Calculated properties

monoclinic zirconia, gallium–vacancy defect pair (Ga_Zr–V_O), most stable geometry for each charge state by DD-r2SCAN (remark: not checked against measurements) -> relaxation volume (charge -1, Fermi level at the valence band top) -0.2 Å³, relaxation volume (charge -1, Fermi level at the conduction band bottom) -0.5 Å³, slope of the formation energy with tensile biaxial strain in the (001) plane (charge -1, Fermi level at the valence band top) 77 meV/%, slope of the formation energy with tensile strain under uniaxial stress along [100] (charge -1, Fermi level at the valence band top) -28 meV/%
lone Zn ad-atom on Ir(100) by DFT-PBEsol (remark: the same calculation in r2SCAN+rVV10 missed its lab check on barriers) -> hopping diffusion barrier in the easiest direction 0.740 eV
O/InP(110) with 12.2 O atoms nm⁻² adsorbed on the originally clean surface, A = 1.47 nm² per surface cell by RPBE//r2SCAN+rVV10 (remark: a rebuilt layer, which a real surface needn't reach; r2SCAN+rVV10 missed its lab check on level shifts) -> shift of the vacuum level from the unmodified surface (against the potential deep in the slab) 0.34 eV
a-Al₂O₃/a-Si₃N₄ interface with a nearby nitrogen vacancy, 1.2 Å from interface 2 in a-Si₃N₄, coordinated by 3 Si by HISS (remark: one site in one model; a metastable level in HSE06; the defect moves or rebonds away from this site; the same calculation in HSE06 missed its lab check) -> transition level above valence band of amorphous Si3N4 (+1/0) 3.00 eV, transition level above valence band of amorphous Si3N4 (0/-1) 2.67 eV